Simulation summary

Compound & System & Theory & Remark & Result \\
\hline
4H-SiC:Zn (P63mc, 1.56% of Si sites, [Zn] = 7.6×10²⁰ cm⁻³) & periodically repeated neutral dopants, h site coordinated by 4 C, r2SCAN lattice constants of the pristine host, site symmetry 3m, no SOC & LAK on r2SCAN geometries & not checked against measurements; another form is close in energy, and other methods may prefer it & shift of the conduction band edge on doping (aligned at the host's cores) 0.068 eV; spectral weight kept by the conduction band edge 98 %; share of the conduction band edge on Zn 0.5 %; spin splitting of the conduction band edge (minority minus majority) 0.008 eV \\
hexagonal 2H-WS$_2$ (P63/mmc) with S sites 2.08% occupied by C (7.7×10²⁰ dopants/cm³) & neutral dopants periodically arranged in the layered bulk, cell fixed to the undoped r2SCAN+rVV10 one, spin-orbit interaction omitted & HSE06 on r2SCAN+rVV10 geometries & not checked against measurements & shift of the conduction band edge on doping (aligned at the host's cores) 0.079 eV; spectral weight kept by the conduction band edge 91 %; share of the conduction band edge on C 0.4 % \\
germanium-doped AlP (F-43m) with a dopant concentration of 7.6×10²⁰ atoms/cm³ (3.12% of the phosphorus replaced) & ordered doping, neutral -43m-symmetry centers, lattice parameters constrained to undoped r2SCAN values, excluding spin-orbit coupling & LAK on r2SCAN geometries & not checked against measurements; another form is close in energy, and other methods may prefer it; its carriers are neither clearly free nor bound & shift of the conduction band edge on doping (aligned at the host's cores) 0.031 eV; spectral weight kept by the conduction band edge 99 %; share of the conduction band edge on Ge 1.1 %; spin splitting of the conduction band edge (minority minus majority) 0.006 eV \\
ZnSe (F-43m) with Sb on 6.25% of the Se sites (1.4×10²¹ cm⁻³) & periodic array of neutral dopants, at the undoped r2SCAN lattice, no spin-orbit coupling & HSE06 on r2SCAN geometries & not checked against measurements; its carriers are neither clearly free nor bound & shift of the conduction band edge on doping (aligned at the host's cores) 0.188 eV; spectral weight kept by the conduction band edge 95 %; share of the conduction band edge on Sb 3.1 % \\